- a (100) superlattice of rutile TiO2 and ZrO2, 3 and 1 cation planes in turn, stress-free, space group P2, the ideal rutile cell's axes: r2SCAN+rVV10 (remark: not checked against measurements; the cell is polar, so this may be a frozen ferroelectric's response; undoped rutile TiO2 comes out much too soft) ionic polarization from formal charges 18.8 μC/cm²
- Hf-alloyed anatase TiO₂ with 4 Hf on the Ti sublattice per 8 formula units, one quasi-random cell, stress-free, space group P21, the ideal anatase cell's axes a ≤ b: r2SCAN+rVV10 (remark: not checked against measurements; the cell is polar, so this may be a frozen ferroelectric's response; includes local shifts around the defects) ionic polarization from formal charges 3.0 μC/cm²
- rutile TiO2 with 1 Ca for Ti and 1 O vacancy in 16 formula units, lowest arrangement found, stress-free, space group Fmm2, the ideal rutile cell's axes a ≤ b: DFT (PBEsol) (remark: not checked against measurements; the rutile cell can't hold a distortion that may lower it; the cell is polar, so this may be a frozen ferroelectric's response; undoped rutile TiO2 comes out much too soft; includes local shifts around the defects) ionic polarization from formal charges 14.1 μC/cm²
- RP-phase Sr₄Ti₃O₁₀ co-doped with 1 La at the Sr site and 1 Al at the Ti site per 2 f.u., lowest arrangement found, stress-free, space group C2, the ideal Ruddlesden-Popper cell's axes a ≤ b: DFT (PBEsol) (remark: not checked against measurements; the soft mode is very sensitive to the pseudopotentials; its symmetry isn't settled; includes local shifts around the defects) ionic polarization from formal charges 0.8 μC/cm²
- rutile TiO2 with 2 Al for Ti and 1 O vacancy in 16 formula units, lowest arrangement found, (101) film strained 50% of the way to the lattice of RuO2, space group P1, the ideal rutile cell's axes: DFT-LDA (remark: not checked against measurements; the rutile cell can't hold a distortion that may lower it; for one orientation of the dopants; the cell is polar, so this may be a frozen ferroelectric's response; undoped rutile TiO2 comes out much too soft; includes local shifts around the defects) ionic polarization from formal charges 7.8 μC/cm²
- rutile TiO2 with 1 Zn for Ti and 1 O vacancy in 8 formula units, lowest arrangement found, stress-free, space group Cm, the ideal rutile cell's axes a ≤ b: DFT-LDA (remark: not checked against measurements; the cell is polar, so this may be a frozen ferroelectric's response; undoped rutile TiO2 comes out much too soft; includes local shifts around the defects) ionic polarization from formal charges 16.7 μC/cm²
- 8-formula-unit perovskite BaTiO₃ cell containing 1 Sc and 1 Ta in place of Ti atoms, lowest arrangement found, stress-free, space group Cm, pseudocubic axes a ≤ b ≤ c: r2SCAN+rVV10 (remark: not checked against measurements; the cell is polar, so this may be a frozen ferroelectric's response; includes local shifts around the defects) ionic polarization from formal charges 18.5 μC/cm²
- Al-substituted rutile TiO₂ (8-f.u. supercell, 2 Al_Ti, 1 oxygen vacancy), lowest arrangement found, (101) film at +2% biaxial strain, space group P1, the ideal rutile cell's axes: r2SCAN+rVV10 (remark: not checked against measurements; the cell is polar, so this may be a frozen ferroelectric's response; undoped rutile TiO2 comes out much too soft; includes local shifts around the defects) ionic polarization from formal charges 15.3 μC/cm²
- anatase cell of 8 TiO₂ units with 1 Y and 1 Ta occupying Ti positions, lowest arrangement found, stress-free, space group P1, the ideal anatase cell's axes a ≤ b: r2SCAN+rVV10 (remark: not checked against measurements; the cell is polar, so this may be a frozen ferroelectric's response; includes local shifts around the defects) ionic polarization from formal charges 5.1 μC/cm²
- rutile-based superlattice of TiO₂ and SiO₂ layered parallel to the (001) plane, 3 and 3 cation planes in turn, stress-free, space group Amm2, the ideal rutile cell's axes a ≤ b: DFT (PBEsol) (remark: not checked against measurements; the cell is polar, so this may be a frozen ferroelectric's response; undoped rutile TiO2 comes out much too soft) ionic polarization from formal charges 18.0 μC/cm²
- a (001) superlattice of perovskite SrTiO3 and BaZrO3, 3 and 1 cation planes in turn, stress-free, space group Pc, pseudocubic axes a ≤ b: DFT (PBEsol) (remark: not checked against measurements; the cell is polar, so this may be a frozen ferroelectric's response; omits the quantum motion that keeps real SrTiO3 non-polar) ionic polarization from formal charges 20.3 μC/cm²
- perovskite SrTiO3 with 3 Ba for Sr in 4 formula units, lowest arrangement found, (110) film at 0% biaxial strain, space group Pm, pseudocubic axes a ≤ b: DFT (PBEsol) (remark: not checked against measurements; for one orientation of the dopants; the cell is polar, so this may be a frozen ferroelectric's response; omits the quantum motion that keeps real SrTiO3 non-polar; includes local shifts around the defects) ionic polarization from formal charges 21.2 μC/cm²